| compound | symmetry | system | method | remark | result | experimental value |
|---|---|---|---|---|---|---|
| chalcopyrite copper indium diselenide | - | - | HSE06 | - | calculated E_g^dir 0.78 eV | band gap 1.0 eV (chalcopyrite, 298 K) |
| orthorhombic Na5GdO4 | Pmmn, No. 59 | - | r2SCAN | - | E_form -1.92 eV/atom | - |
| ilmenite-type ZnGeO3 | R-3 | - | PBEsol | - | ρ_calc 6.23 g/cm³ | - |
| monoclinic LaNiIn | C2/m, No. 12 | - | r2SCAN | - | net magnetic moment μ 0.00 μ_B/atom | - |
| Ba in 30 nm of Al6Ga14In16N36 | - | - | HSE06 with charge correction | - | trap energy E_T − E_V 1.156 eV | - |
| double perovskite Ba2MgWO6 | Fm-3m | (110) surface | r2SCAN | - | E_surf 1.16 J m⁻² | - |
| 20 µm of 4H-AlGaN2, doped to 2e15 cm⁻³ | - | - | PBEsol | - | formation enthalpy from the binaries 14.6 meV/atom | - |
| tetragonal strontium hydride iodide | P4/nmm, No. 129 | - | r2SCAN+U, at the excited state's structure | - | energy distance of the 5d state of divalent europium below the bottom of the conduction band 0.91 eV | - |
| Sr2GaSbO6 | I4/m | - | rev-vdW-DF2 | - | ρ_calc 6.18 g/cm³ | density 6.22 g/cm³ (tetragonal) |
| hexagonal CsYAu4 | P6/mmm, No. 191 | - | r2SCAN | - | net magnetic moment μ 0.00 μ_B/atom | - |
| La2ZrS5 | Pnma | - | r2SCAN | - | net magnetic moment μ 0.00 μ_B/atom | - |
| tetragonal KNaLi4O3 | I4mm, No. 107 | - | r2SCAN | - | ρ_calc 2.40 g/cm³; energy relative to competing phases 39 meV/atom; cohesive energy E_c 3.57 eV/atom | - |
| ZnSe–MgSe alloy (42% MgSe) doped with N to 10^19.4 cm⁻³ and grown at 300 °C, anion share 0.31 and a hydrogen partial pressure of 10^0 bar | - | - | VASP (PBEsol with hybrid band edges) | - | log10 of the free hole concentration p in cm⁻³ 8.601; common logarithm of the compensating charge per cubic centimetre 12.57; chemical-potential supersaturation 0.388 eV | - |
| Mg3V5B12 | P-6m2 | - | r2SCAN | - | ρ_calc 4.09 g/cm³; energy relative to competing phases 32 meV/atom; cohesive energy E_c 5.73 eV/atom; total density of states (TDOS) at E_F 0.35 per eV per atom | - |
| orthorhombic rubidium orthovanadate | Pmmn, No. 59 | - | HSE06 | - | calculated E_g^dir 5.45 eV | - |
| monoclinic Li5ReO6 | C2/m, No. 12 | - | r2SCAN+rVV10 | - | net magnetic moment μ 0.00 μ_B/atom | - |
| +1.5% strained Rh3Au/Ir(111) surface at 110 °C | - | - | RPBE | - | ε_d -1.67 eV; lowest exchange energy E_ex with the second layer 0.29 eV | - |
| cubic BaZn | Pm-3m, No. 221 | - | PBE | - | average volume per atom 34.5 Å3/atom | - |
| GaAs with 3×10¹⁶ cm⁻³ Ge at +0.6% strain | - | - | VASP (r2SCAN) | the next with an even envelope | energy difference between the ground state and the next level 19.1 meV | - |
| tetragonal Li4Pd3H3 | P4/mmm, No. 123 | - | r2SCAN | - | calculated bandgap 0.00 eV | - |
| tetragonal TlAlSi2P4 | P-42m, No. 111 | (001) surface | HSE06, with the vacuum from r2SCAN+rVV10 | - | HSE06 depth of the valence band maximum below the vacuum level 4.18 eV; electron affinity (EA) from the HSE06 hybrid functional 2.84 eV | - |
| trigonal Sr4Ca2Se3Cl6 | P31m, No. 157 | - | rev-vdW-DF2 | - | ρ_calc 3.42 g/cm³ | - |
| Sc3Si5–Si junction with doping density N = 3 × 10²⁰ cm⁻³ | - | - | PBEsol | - | work of separation (WoS) 2.73 J m⁻²; Fermi level depth in the slab's bands 0.020 eV | - |
| tetragonal LaPt2Si2 | P4/nmm, No. 129 | (112) surface | r2SCAN | - | E_vac − E_F 3.80 eV | - |